Simulation summary

Formula & Case & Theory & Remark & Result \\
\hline
AlN (aluminium nitride) & defect pair of a substitutional Ge impurity at the Al site and a substitutional C impurity at the N site, charge -1, spin 1/2, about Cs symmetry, nucleus: N with 3 Al at 1.85 to 1.87 Å and 1 Ge at 2.02 Å, 2.02 Å from the atom with the most spin, mean of 2 alike & r2SCAN on HSE06 geometries & this charge is never the stable one; in a test radical the isotropic part was over 25% off the all-electron value & isotropic part of the nitrogen-14 hyperfine tensor 72.9 MHz; ¹⁴N dipolar HFCC A$_{dip}$ (A∥ = A$_{iso}$ + 2A_dip) 6.17 MHz \\
InGaAs$_{2}$ & primary knock-on indium atom, CuAu-type ordered zincblende, As_4 first-neighbour shell, 144 atoms, T = 0 K, direction about 3° from [001] and 50° to the closest bond, passing 2.0 Å from the As atom 1.7 Å ahead, one MD run with a 18.8 eV recoil & r2SCAN molecular dynamics & - & time to peak potential energy 194.4 fs; displacement of the primary knock-on atom from its lattice site at maximum potential energy 4.07 Å; minimum As–As distance reached in the cell 2.19 Å; shortest As-Ga interatomic distance in the supercell during the trajectory 2.18 Å; shortest As-In interatomic distance in the supercell during the trajectory 2.14 Å; minimum Ga–Ga distance reached in the cell 3.45 Å \\
zinc blende ZnO with Li on 16.7% of the cation sites and Ga on 16.7% of the cation sites & stress-free, one quasi-random Zn32Li8Ga8O48 cell & HSE06 on r2SCAN+rVV10 geometries & not checked against measurements & energy relative to the wurtzite-type (B4) structure 1.5 meV per formula unit \\
Ge(111), with one H on each top Ge atom, after adsorbing 3.2 H per nm² & 1.25 nm² cell & r2SCAN+rVV10 & a rebuilt layer, which a real surface needn't reach & no. of broken back bonds (whole cell) 3 \\